{"compound": "Rb2PdI6", "space_group": "Fm-3m", "method": "WC", "remark": "doubtful", "elastic tensor component C11 [GPa]": 17.50, "elastic tensor component C12 [GPa]": 18.53, "elastic tensor component C44 [GPa]": 10.07}